Calculated properties

formula & space group & case & method & theoretical direct band gap [eV] \\
\hline
Mg$_3$O$_7$Zn$_4$ & Cm & Cm site ordering, fraction of unlike pairs = 43% & LAK & 2.244 \\